Computed values

- Li3SmTl4 (Cmcm), compare: mixture: BEEF-vdW against the same mixture BEEF-vdW decomposition energy ΔEd (compound minus competing-phase mixture) 8 meV/atom
- Hf₂CO₂ (R3̄m, no. 166), compare: mixture: BEEF-vdW against the same mixture BEEF-vdW decomposition energy ΔEd (compound minus competing-phase mixture) 190 meV/atom
- Re₃OsN (P6₃mc, no. 186), compare: mixture: BEEF-vdW against the same mixture BEEF-vdW decomposition energy ΔEd (compound minus competing-phase mixture) 22 meV/atom
- CsK₂P (Fm3̄m, no. 225), compare: mixture: BEEF-vdW against the same mixture BEEF-vdW decomposition energy ΔEd (compound minus competing-phase mixture) 45 meV/atom
- TlAgF6 (P-1), compare: mixture: BEEF-vdW against the same mixture (remark: relaxed again to a volume 13% larger than its try's) BEEF-vdW decomposition energy ΔEd (compound minus competing-phase mixture) -9 meV/atom
- Be₂NbN₃ (C2/c, no. 15), compare: mixture: BEEF-vdW against the same mixture BEEF-vdW decomposition energy ΔEd (compound minus competing-phase mixture) 10 meV/atom
- K2CuAlP2 (P42/m), compare: mixture: BEEF-vdW against the same mixture BEEF-vdW decomposition energy ΔEd (compound minus competing-phase mixture) 27 meV/atom
- Pt₂AgAu (R3̄m, no. 166), compare: mixture: BEEF-vdW against the same mixture BEEF-vdW decomposition energy ΔEd (compound minus competing-phase mixture) 22 meV/atom
- Pt₂In₃ (P3̄m1, no. 164), compare: mixture: BEEF-vdW against the same mixture BEEF-vdW decomposition energy ΔEd (compound minus competing-phase mixture) 18 meV/atom
- PdGeF8 (C2), compare: mixture: BEEF-vdW against the same mixture BEEF-vdW decomposition energy ΔEd (compound minus competing-phase mixture) 72 meV/atom
- PmMg15Sn8 (F-43m), compare: mixture: BEEF-vdW against the same mixture BEEF-vdW decomposition energy ΔEd (compound minus competing-phase mixture) 43 meV/atom
- HfZrTi₂Al₂ (P6̄m2, no. 187), compare: mixture: BEEF-vdW against the same mixture BEEF-vdW decomposition energy ΔEd (compound minus competing-phase mixture) 34 meV/atom
- Li₂Ca₅B₂N₆ (P2/m, no. 10), compare: mixture: BEEF-vdW against the same mixture BEEF-vdW decomposition energy ΔEd (compound minus competing-phase mixture) 46 meV/atom
- MnPdAs (P4/nmm, no. 129), compare: mixture: BEEF-vdW against the same mixture BEEF-vdW decomposition energy ΔEd (compound minus competing-phase mixture) 50 meV/atom
- LiCu₅Si₂ (P4/mmm, no. 123), compare: mixture: BEEF-vdW against the same mixture BEEF-vdW decomposition energy ΔEd (compound minus competing-phase mixture) 31 meV/atom
- chalcopyrite CuBSe₂, compare: mixture: BEEF-vdW against the same mixture BEEF-vdW decomposition energy ΔEd (compound minus competing-phase mixture) 57 meV/atom
- Ba₂Nb₃O₉ (P4/mmm, no. 123), compare: mixture: BEEF-vdW against the same mixture BEEF-vdW decomposition energy ΔEd (compound minus competing-phase mixture) 25 meV/atom
- Rb₂SF₆ (Pc, no. 7), compare: mixture: BEEF-vdW against the same mixture (remark: relaxed again to a volume 10% larger than its try's) BEEF-vdW decomposition energy ΔEd (compound minus competing-phase mixture) 33 meV/atom
- Ta₂NiB₂ (P4/mbm, no. 127), compare: mixture: BEEF-vdW against the same mixture BEEF-vdW decomposition energy ΔEd (compound minus competing-phase mixture) 49 meV/atom
- WNiP (P-62m), compare: mixture: BEEF-vdW against the same mixture BEEF-vdW decomposition energy ΔEd (compound minus competing-phase mixture) 31 meV/atom
- GaAlO₃ (R3̄, no. 148), compare: mixture: BEEF-vdW against the same mixture BEEF-vdW decomposition energy ΔEd (compound minus competing-phase mixture) 25 meV/atom
- Ti4FeB6 (Cmmm), compare: mixture: BEEF-vdW against the same mixture BEEF-vdW decomposition energy ΔEd (compound minus competing-phase mixture) 19 meV/atom
- V₂TcSi (Ama2, no. 40), compare: mixture: BEEF-vdW against the same mixture BEEF-vdW decomposition energy ΔEd (compound minus competing-phase mixture) -22 meV/atom